Simulation summary

We ran GGA-PBEsol on the band of the antisymmetric deformation of CH3 bonded to Al (8 modes per cell) at the reacting site after the step O-SiMe3* + Al2Me6 → O-Al2Me5* + SiMe4 (earlier: SiMe3(NMe2) binds at O-H and loses NMe2 as HNMe2) on low-cristobalite SiO2(101) (single-silanol coverage: 4.9 nm⁻²) (in-plane cell area of 1.6 nm²) (remark: such values missed their lab check in r2SCAN+rVV10; the product may have lower forms) and found that its ω_harm (intensity-weighted mean) is 1393 cm^-1.